triclinic MgHfTa2O6 (P1) by PBE => density 9.38 g/cm³, cohesive energy 6.78 eV/atom, states at Fermi level 0.08 per eV per atom
Hg2OBr (C2/c) by r2SCAN+D4 => density 8.22 g/cm³
rhombohedral In4Hf3O12 (R3) by PBE => density 8.25 g/cm³, energy above competing phases 48 meV/atom, cohesive energy 5.88 eV/atom
monoclinic NiFeS4 (P21/c) by PBE => density 4.78 g/cm³, energy above competing phases 44 meV/atom, cohesive energy 4.02 eV/atom, states at Fermi level 0.13 per eV per atom
monoclinic CuTe2Br (P21/c) by r2SCAN+rVV10 => density 5.74 g/cm³, energy above competing phases -40 meV/atom, cohesive energy 2.89 eV/atom
FeZrF6 (P-1) by r2SCAN+U => density 3.48 g/cm³, energy above competing phases 20 meV/atom
triclinic CuPtF6 (P-1) by PBE => density 5.86 g/cm³, energy above competing phases -56 meV/atom, cohesive energy 3.41 eV/atom, states at Fermi level 0.55 per eV per atom
monoclinic Tl3FeF6 (P21/c) by r2SCAN+U => density 7.08 g/cm³, energy above competing phases -20 meV/atom
monoclinic Lu3Co2Ir5B2 (Cm) by r2SCAN => density 15.24 g/cm³, energy above competing phases 41 meV/atom, cohesive energy 6.57 eV/atom, states at Fermi level 0.53 per eV per atom
trigonal Pt2HfO6 (P-31m) by r2SCAN+rVV10 => density 10.88 g/cm³, energy above competing phases 75 meV/atom, cohesive energy 5.66 eV/atom
triclinic Tl2Ba2W3O12 (P1) by PBEsol => density 6.01 g/cm³
Ba2TaMoO6 (P4/mmm) by r2SCAN => density 7.83 g/cm³, cohesive energy 6.45 eV/atom
rhombohedral Rb2Mg(CO3)2 (R-3m) by r2SCAN+rVV10 => density 3.72 g/cm³, energy above competing phases 6 meV/atom, cohesive energy 5.35 eV/atom
orthorhombic PbBrCl (lead bromochloride) (Pnma) by r2SCAN+rVV10 => density 6.58 g/cm³, energy above competing phases -18 meV/atom, cohesive energy 3.24 eV/atom
orthorhombic NpNiB4 (Cmmm) by r2SCAN => density 9.69 g/cm³, energy above competing phases 52 meV/atom, cohesive energy 6.13 eV/atom, states at Fermi level 0.38 per eV per atom
orthorhombic CuFe2CrS5 (Pnma) by r2SCAN => density 3.84 g/cm³, energy above competing phases 39 meV/atom, cohesive energy 4.15 eV/atom
orthorhombic CaH(BH4) (Pmn21) by r2SCAN => density 1.42 g/cm³, energy above competing phases 38 meV/atom, cohesive energy 3.27 eV/atom
orthorhombic LiCrTiO4 (lithium chromium titanate) (Imma) by r2SCAN => density 3.97 g/cm³, energy above competing phases -8 meV/atom, cohesive energy 5.84 eV/atom
LaAgAu (Pnma) by PBEsol => density 10.60 g/cm³, states at Fermi level 0.63 per eV per atom
orthorhombic CsCuVSe3 (Cmc21) by r2SCAN => density 5.08 g/cm³, cohesive energy 3.72 eV/atom
orthorhombic AgAsTeO6 (Imma) by r2SCAN => density 5.68 g/cm³, energy above competing phases 73 meV/atom, cohesive energy 3.70 eV/atom
FeB-type zirconium monogermanide by PBE => density 7.16 g/cm³, energy above competing phases -20 meV/atom, cohesive energy 5.78 eV/atom, states at Fermi level 0.19 per eV per atom
Sr2PbCu2O5 (Cm) by r2SCAN => density 6.88 g/cm³, energy above competing phases 51 meV/atom, cohesive energy 4.59 eV/atom
Li2VBeH6 (P21) by r2SCAN => density 1.57 g/cm³, cohesive energy 2.85 eV/atom